formula & system & theory & remark & algebraically smallest eigenvalue of P_ij, the elastic dipole tensor, in the 0 charge state (positive if the crystal expands) [eV] & P_2 (q = 0), elastic dipole tensor eigenvalue with P_1 ≤ P_2 ≤ P_3 (positive for expansion) [eV] & P_1 in the 0 charge state (elastic dipole principal values ordered P_1 ≥ P_2 ≥ P_3, positive for dilatation of the crystal) [eV] \\
\hline
baddeleyite-type hafnium oxide & defect pair of substitutional La on the Hf site and substitutional F on the O site (LaHf–FO), lowest-energy configuration for each charge state & HSE06 & not checked against measurements & 15.4 & 21.3 & 23.3 \\